formula  symmetry  functional  remark  energy of mixing ΔE_mix (reference states: AlN and AlAs, both in space group P63mc) [meV/atom]
Al₆As₅N  No. 157  optB86b-vdW  doubtful: it includes the strain energy of another functional's geometry  96.77